DFT results

formula	space group	case	theory	remark	surface formation energy [J/m²]
Sc2ZrIn	I-4m2	(100) surface, 6.5 Å film	MACE-MPA-0 (machine-learned potential)	-	1.3
Ni2As	Fm-3m	(111) surface, 12.5 Å film	BLYP	doubtful: it includes the strain energy of another functional's geometry	0.7
Sr2CaAg6	P6/mmm, no. 191	(10-10) slab, 21.2 Å film	PET-OMAD-S (machine-learned potential)	-	0.8
Ti2Mo5	R-3m, no. 166	(0001) slab, 19.1 Å film	DFT (PBEsol)	-	3.5
K2HfH6	P-62m, no. 189	(10-10) slab, 21.7 Å film	revTPSS	doubtful: it includes the strain energy of another functional's geometry	0.4
HfPdSi	P-62m	(10-10) surface, 18.9 Å film	r²SCAN+rVV10+SOC	doubtful: it includes the strain energy of another functional's geometry	2.3
CdTiTeO6	P312, no. 149	(11-20) slab, 10.3 Å film	DFT (PBEsol)	-	1.1
ScNi3Ga2	P6_3/mmc, no. 194	(10-10) slab, 10.5 Å film	DFT (r2SCAN)	-	2.0
NaLuSe2	R-3m, no. 166	(11-20) slab, 4.0 Å film	DFT (r2SCAN)	-	0.6
Ga2Ge2O7	C2/m, no. 12	(010) slab, 8.5 Å film	hybrid DFT (HSE06)	-	0.8
Hf2CrRh	P4/mmm, no. 123	(110) slab, 4.5 Å film	hybrid DFT (HSE06)	doubtful: it includes the strain energy of another functional's geometry	1.6
Cs2RbScF6	Fm-3m, no. 225	(110) slab, 13.2 Å film	DFT (r2SCAN)	-	0.3
Na2PtS2	Immm, no. 71	(010) slab, 6.6 Å film	HISS+SOC	doubtful: it includes the strain energy of another functional's geometry	0.4
Mg3PtAl3Ge2	P-62m, no. 189	(10-10) slab, 11.7 Å film	PET-OMAD-S (machine-learned potential)	-	1.0
TlAlPo2	I4/mcm, no. 140	(101) slab, 10.7 Å film	DFT (LDA)	doubtful: it includes the strain energy of another functional's geometry	0.5
CaMnSb2	P4/nmm, no. 129	(100) slab, 10.7 Å film	rev-vdW-DF2	not the ground state; doubtful: it includes the strain energy of another functional's geometry	0.9
Pd8Au	I4/mmm	(100) surface, 4.1 Å film	HSEsol	doubtful: it includes the strain energy of another functional's geometry	1.8
Cs2LaAgI6	P-3m1, no. 164	(10-10) slab, 21.7 Å film	PBEsol+D3	doubtful: it includes the strain energy of another functional's geometry	0.2
CdZn2O3	I-4m2, no. 119	(100) slab, 8.3 Å film	hybrid DFT (HSE06)	-	0.9
Ba3LaO4	C2/m, no. 12	(010) slab, 7.5 Å film	hybrid DFT (HSE06)	doubtful: it includes the strain energy of another functional's geometry	0.6
silver(II,III) oxide	P2_1/c, no. 14	(010) slab, 9.2 Å film	DFT (PBEsol)	-	1.1
CoNi3	P4/mmm	(110) surface, 6.9 Å film	MEAM (force field)	-	1.9
ZrPtIn	F-43m, no. 216	(110) slab, 6.7 Å film	hybrid DFT (HSE06)	doubtful: it includes the strain energy of another functional's geometry	1.6
W8Mo	I4/mmm, no. 139	(110) slab, 13.4 Å film	hybrid DFT (HSE06)	doubtful: it includes the strain energy of another functional's geometry	3.8